## bulk diffusion of N in Ir
r2SCAN results
remark: this method missed its lab check
migration barrier of the interstitial N: 2.26 eV